DFT results

* Ga,Ta-codoped polar orthorhombic ZrO$_2$ (Pca2₁) with 3.12% Ga and 3.12% Ta on the cation sites, no applied stress, random alloy modelled by one Zr$_{30}$GaTaO$_{64}$ SQS, single-domain, axis convention: 1 the longest axis, 3 parallel to P on the fluorite-referenced branch: r²SCAN (remark: not checked against measurements) piezoelectric coefficient d$_{33}$ -1.9 pm/V, piezoelectric coefficient d$_{31}$ -5.9 pm/V, piezoelectric coefficient d$_{32}$ -3.0 pm/V, piezoelectric coefficient d$_{15}$ -5.0 pm/V, piezoelectric coefficient d$_{24}$ 9.8 pm/V, piezoelectric strain coefficient d33,f of a laterally clamped film, along c -4.31 pm/V
* beta-Ga2O3 (C2/m), Ge on Ga's site next to interstitial O, charge +1, on the Ga site with 6 O at 1.94 to 2.08 Å and the O site with 3 Ga at 1.84 to 1.94 Å, atom: Ge with 6 O at 1.85 to 1.98 Å, part of the defect: r2SCAN ΔSCF (remark: such values missed their lab check) ΔE$_B$(Ge 2p) relative to Ge_Ga (q = +1) -0.19 eV, initial-state component of the Ge 2p XPS chemical shift, referenced to germanium substituting for gallium in the +1 charge state -0.11 eV, core-hole screening contribution to the Ge 2p binding-energy shift with respect to substitutional Ge_Ga with charge +1 -0.08 eV
* bare CoSi2(111), ending in a Si-Co-Si trilayer, C atom (bonded to H and 2 C; one of 2 alike) of intact adsorbed thiophene, coverage 0.91 per nm²: r2SCAN ΔSCF on r2SCAN+rVV10 geometries (remark: not checked against measurements) core-level C 1s binding-energy shift (relative to C bonded to H and 2 C in gaseous thiophene, after adding the adsorbate-free surface's work function) -0.93 eV, initial-state part of the C 1s shift (relative to C bonded to H and 2 C in gaseous thiophene, after adding the adsorbate-free surface's work function) 1.65 eV, final-state (screening) part of the C 1s shift (relative to C bonded to H and 2 C in gaseous thiophene, after adding the adsorbate-free surface's work function) -2.58 eV
* monoclinic HfO2 (P21/c), Mg on Hf's site next to N on O's site, charge +2, spin 1/2, on the O site with 3 Hf at a mean 2.08 Å, about C1 symmetry, nucleus: Hf with 7 O at 2.04 to 2.25 Å, 3.06 Å from the atom with the most spin: HSE (remark: the isotropic part lacks core polarization) ¹⁷⁷Hf isotropic hyperfine parameter a$_{iso}$ 26.2 MHz, axial hyperfine constant b of hafnium-177 with A∥ = a + 2b 3.08 MHz
* the gas-phase dissociative electron attachment e⁻ + [GaH3]2 → GaH3⁻ + GaH3: CCSD(T)//ωB97X-D3(BJ) (remark: not checked against measurements) thermochemical threshold E$_{th}$(0 K) 0.74 eV
* the second transition state in the aqueous cleavage of the Si-O bond of Si(CH3)3-OSiH3 (a cluster model of a low-k organosilicate) by F⁻ with NH4⁺, 3 further explicit waters, etchant at 1 mol/L, its parts already together, associative path; at this point: Si-O breaks: ωB97M-V/SMD//B3LYP-D4 Wiberg index of the scissile Si–O bond to the leaving group 0.19, IAO net charge q(Si) of the central atom 1.58 e, IAO atomic charge on the departing O atom -1.02 e
* 180° DW on (31-40) in wurtzite-type ZnS, IDB* inversion domain boundary, kinks every 3½ unit cells, wall step by motion of these kinks, biaxial strain of +4% normal to the c axis: HSE06 on r2SCAN+rVV10 geometries (remark: not checked against measurements; small changes of the gap are unreliable) calculated bandgap energy (of a single domain, on the supercell's k-mesh) 3.01 eV, calculated bandgap energy (with the walls, on the supercell's k-mesh) 2.99 eV, valence band maximum referenced to the monodomain VBM 0.02 eV, ΔE$_c$ relative to a single domain 0.01 eV
* loss of one H atom from adsorbed C$_2$H$_2$ to the Rh(111) surface, leaving CHC* and H*, at a CH$_3$C precoverage of 4.0 per nm², in-plane cell area 1.01 nm²: rev-vdW-DF2 carbon-hydrogen distance in the activated complex (bond being broken) 1.60 angstrom, rigid-slab imaginary frequency at the first-order saddle point, given as a positive number 880 cm-1, transition-state net Bader charge of the adsorbate -0.50 e, ZPVE correction to the forward barrier height -0.18 eV
* amorphous InGaZnO4 (cooled at 270 K/ps), O atom (bonded to 2 In and 2 Zn; 3.86 Å from the defect) at an O vacancy (charge +2; the missing O was bonded to 1 In, 1 Ga and 2 Zn; nearest metals In at 2.2 Å, Ga at 2.4 Å, Zn at 2.4 Å, Zn at 2.5 Å and In at 3.6 Å): HSE06 on r2SCAN geometries (remark: such values missed their lab check; a learned potential made the glass; the sign means little, as η is near 1) ¹⁷O QCC (C_Q) -3.90 MHz
* ferroelectric orthorhombic ZrO$_2$, Zr-site Pb: DD-RSH-CAM (remark: spin-orbit coupling matters here, and is left out) transition level ε(0/-2) measured from the VBM 3.59 eV, transition level ε(0/-2) measured down from the CBM 2.88 eV
* MoF$_5$* + SiCl$_3$* → MoF$_4$* + SiCl$_3$F* step on the (110) surface of Mo$_3$Si with Si termination: harmonic transition-state theory on r2SCAN+rVV10//rev-vdW-DF2 (remark: the same calculation in rev-vdW-DF2 missed its lab check on barriers; further bonds break past the saddle) log10 of the site-normalized forward rate constant in s⁻¹ at unit coverages, 200 °C 2.5, log10 of the site-normalized forward rate constant in s⁻¹ at unit coverages, 300 °C 4.4, log10 of the site-normalized forward rate constant in s⁻¹ at unit coverages, 400 °C 5.7
* polar orthorhombic (Pca21) HfO2 with Zr on 25% of the cation sites, with the dopants filling adjacent cation planes in turn, normal to the polar phase's c axis, stress-free, Hf24Zr8O64 cell: LDA orientationally averaged static dielectric constant, clamped cell 21.9, ε$_a$ at fixed strain (static, long axis) 19.5, static dielectric constant along b at fixed strain 24.3, polar-axis (c) static dielectric constant, strain-clamped 21.9
* h-BN (P63/mmc), As on B's site, in the growth that favours it most, with chemical potentials relative to the elements of 0 eV for As and -1.77 eV for B: r2SCAN+rVV10 with HSE06 band edges (remark: not converged with the cell's size; not checked against measurements) E$_{form}$ at the VBM (q = +1) 2.51 eV, E$_{form}$ at the VBM (q = 0) 3.37 eV, E$_{form}$ at the VBM (q = -1) 8.79 eV, E$_{form}$ at the VBM (q = -2) 13.61 eV, formation energy for E$_F$ in the middle of the band gap 3.37 eV
* glassy SiO$_2$, reaction Si-O + H2O → Si-OH + H-O of one molecule with one Si-O bond, one bond chosen as representative, 1.63 Å long, coordination 4 O at the attacked Si and 2 Si at the leaving O, angle at that O 142°: PBE0-D3(BJ) on r2SCAN+rVV10 geometries (remark: the same calculation in r2SCAN+rVV10 missed its lab check on reaction energies; a learned potential made the glass) reaction energy relative to the gas-phase molecule and the pristine glass (negative = exothermic) 0.41 eV
* Cl⁻ + PtCl2⁺ ion-pair channel of gas-phase PtCl3 under electron impact: B2GP-PLYP-D3(BJ)//ωB97X-D3(BJ) (remark: not checked against measurements) thermochemical threshold E$_{th}$(0 K) 8.82 eV
* formation of W(O)$_2$(OH)(ONH$_2$) and W(O)$_2$(OH)$_2$ from NH$_2$OH and W(O)$_2$(OH)(OW(O)$_2$(OH)) in an aqueous medium, undissociated solutes at 1 mol L⁻¹ in pure water, no explicit solvent molecules: r2SCAN-D4/SMD//B3LYP-D4 (remark: checked against only a few measurements) free energy of reaction ΔG$_r$ (T = 25 °C) -26.1 kJ/mol
* the reaction C2H5* + O* → CH3CH* + OH* on Mo(321): rev-vdW-DF2 (remark: not checked against measurements) energy of reaction with all species adsorbed separately 0.72 eV
* electron-impact cracking of WH$_2$Cl$_3$ gas to WHCl$_3$⁺ + H + 2e⁻: B2GP-PLYP-D3(BJ)//ωB97X-D3(BJ) (remark: not checked against measurements; a structure keeps a stray imaginary mode) thermochemical threshold E$_{th}$(0 K) 10.27 eV
* clean Cu(111), reaction Hf(NMe2)4 → C8H23HfN4* + H* (by C-H scission; Hf(NMe2)4 = tetrakis(dimethylamido)hafnium) at a full inhibitor layer of ethanol (bound by EtOH → C2H5O* + ½ H2; 4.7 per nm²), A = 1.48 nm² per cell: rev-vdW-DF2//r2SCAN+rVV10 (remark: not checked against measurements; a product has no bond to the surface, and might desorb; the inhibitors move aside, over an unknown barrier) adsorbed-product state energy with respect to the isolated reactants 0.81 eV
* the reaction Al(N(CH3)2)I* → Al(N(CH3)2)* + I* on Al-terminated Al3Ta(110): RPBE//rev-vdW-DF2 (remark: this method puts whole depositions too far uphill) energy of reaction with all species adsorbed separately 0.61 eV
* reaction RuOF4(g) + 2 H2O(g) → Ru(s) + 3/2 O2(g) + 4 HF(g): ωB97M(2) with measured sublimation enthalpies (remark: the same calculation in ωB97M-V missed its lab check) heat of reaction at 298 K (ΔH) 1.68 eV
* 6.25 cat.% La-doped tetragonal HfO$_2$ (P42/nmc) with 1.56% compensating plus 1.56% uncompensated vacancies on the O sites, 0 GPa, Hf$_{30}$La$_2$O$_{62}$ quasirandom supercell, single configuration: r2SCAN+rVV10 (remark: the tetragonal cell is distorted, and is tetragonal only on average) Z*(La), mean 4.27 e, Z*(Hf), mean 5.17 e, Z*(O), mean -2.64 e
* amorphous Al$_2$O$_3$ with 7.2×10¹⁴ OH/cm², reaction MoOF4 → MoOF3* + F* at a full inhibitor layer of acetic acid (bound by AcOH + OH* → C2H3O2* + H2O; 5.4 per nm²), less one molecule per cell,, A = 1.11 nm² per cell: r2SCAN+rVV10 (remark: not checked against measurements; one patch of a glass that a learned potential made; the reference layer relaxed to a lower form; the slab has a lower form) transition-state level, with the zero of energy at the separated reactants 0.23 eV, transition-state energy relative to the adsorbed state 1.27 eV, transition-state energy difference between the inhibited and uninhibited surfaces (inhibited − uninhibited, each at its best site) 0.92 eV, adsorbed-product state energy with respect to the isolated reactants -0.30 eV
* 180° ferroelectric domain wall parallel to (010) in the polar orthorhombic (Pca2_1) phase of Hf$_{0.250}$Zr$_{0.750}$O$_2$, tetragonal order parameter reversed, polar layers in phase, local symmetry Pbca, one randomly generated arrangement with 168 sites: r2SCAN+rVV10 a-axis length of the single-domain crystal 5.260 angstrom, lattice constant b (of a single domain) 5.051 Å, unit-cell parameter c in the single-domain state 5.073 angstrom
* 1T-HfS$_2$ (#164), S-site Ge: r2SCAN+rVV10 Bader charge on Ge for defect charge state q = +4 0.97 e, Bader charge on Ge for defect charge state q = 0 -0.55 e, Bader charge on Ge for defect charge state q = -1 -0.79 e, Bader charge on Ge for defect charge state q = -2 -1.03 e
* amorphous mixed oxide of indium, gallium and zinc in the atomic proportions 3:1:2, metal atom (of those within 4 Å) whose 1s level changes most at interstitial H (charge +1): r2SCAN ΔSCF (remark: not checked against measurements; a learned potential made the glass; without the cell's charged background, about 0.2 eV higher per unit of positive charge; some sites aren't minima in HSE06; some sites include a lasting rearrangement of the glass) In 3d ⟨ΔE$_b$⟩ over the 4 sites with bonds to 5 O (zero at the mean In binding energy of the film without defects) 0.06 eV, In 3d ⟨ΔE$_b$⟩ over the 6 sites with bonds to 6 O (zero at the mean In binding energy of the film without defects) 0.11 eV
* wurtzite ZnO with Cd on 25% of the cation sites, stress-free, one quasi-random Zn36Cd12O48 cell, single domain: LDA (remark: not checked against measurements; the gap is narrow, which makes responses unsure) elastic constant C$_{11}$ 196 GPa, elastic constant C$_{12}$ 131 GPa, elastic constant C$_{13}$ 118 GPa, elastic constant C$_{33}$ 200 GPa, elastic constant C$_{44}$ 31 GPa
* W (#229), O diffusing interstitially: r2SCAN+rVV10 + harmonic transition-state theory on rescaled r2SCAN geometries and vibrations (remark: the same calculation in r2SCAN missed its lab check on diffusivities) base-10 logarithm of the diffusivity D (m²/s) at 100 °C -8.7, base-10 logarithm of the diffusivity D (m²/s) at 400 °C -7.9, base-10 logarithm of the diffusivity D (m²/s) at 800 °C -7.5, activation energy for diffusion from the Arrhenius slope at 400 °C 0.14 eV, log10 of the diffusion pre-exponential factor D$_0$ (m²/s) at 400 °C -6.9
* bare TiN(100), tetrakis(dimethylamido)zirconium adsorbed on a full inhibitor layer of bis(dimethylamino)dimethylsilane (bound by SiMe2(NMe2)2 → SiC4H12N* + C2H6N*; 1.1 per nm²), less one molecule per cell,, 1.78 nm² cell: transition-state theory on r2SCAN+rVV10 (remark: not checked against measurements; its electronic state is in doubt; with estimated vibrations) Arrhenius activation energy of molecular desorption at 250 °C 3.26 eV, log10 of the prefactor of molecular desorption in s⁻¹ at 250 °C 24.6, log10 of the molecular desorption rate constant in s⁻¹ at 150 °C -14.2, log10 of the molecular desorption rate constant in s⁻¹ at 250 °C -6.8, log10 of the molecular desorption rate constant in s⁻¹ at 350 °C -1.7
* MoS$_2$–WS$_2$ bilayer stacked AbA–CbC with the upper WS$_2$ layer rotated in plane by 180°, sites lettered from the bottom, anions in capitals, strained to a common lattice, in an applied vertical field D/ε0, positive upward, atoms held fixed, steps are vacuum above minus below, without the applied field's own drop: LDA (remark: not checked against measurements) potential step at an applied field of -2 V/nm -2033.8 mV, potential step at an applied field of -1 V/nm -997.9 mV, potential step at an applied field of -0.4 V/nm -376.4 mV, potential step at an applied field of 0 V/nm 37.9 mV, potential step at an applied field of 0.4 V/nm 452.1 mV, potential step at an applied field of 1 V/nm 1073.8 mV
* InP (110) surface, no adsorbates, etch step NF3(g) → F (on 1 In) + NF2 (on 1 P) (NF3 breaking its N-F bond), surface area of 1.47 nm² per cell: transition-state theory on ωB97M-V//r2SCAN+rVV10 (remark: not checked against measurements) lg(r/s⁻¹) per free surface site at 25 °C, starting from the gas at a pressure of 1 Torr 0.4, lg(r/s⁻¹) per free surface site at 250 °C, starting from the gas at a pressure of 1 Torr 1.3, lg(r/s⁻¹) per free surface site at 600 °C, starting from the gas at a pressure of 1 Torr 1.9, log10 of the first-order rate constant in s⁻¹ for reaction of the adsorbed reactant at 25 °C 7.0, log10 of the first-order rate constant in s⁻¹ for reaction of the adsorbed reactant at 250 °C 9.3, log10 of the first-order rate constant in s⁻¹ for reaction of the adsorbed reactant at 600 °C 10.6
* polar orthorhombic Hf$_{0.5}$Zr$_{0.5}$O$_2$ (space group 29) with cation-site Mg at 3.12% and compensating O vacancies on 1.56% of the O sublattice, (001) film, -2% biaxial strain, one Zr$_{16}$Hf$_{15}$MgO$_{63}$ SQS, lowest-barrier unconstrained switching path found, 32 f.u.: r2SCAN+rVV10 (remark: not checked against measurements; the path passes a structure below both polar states) polarisation switching barrier 29.3 meV per formula unit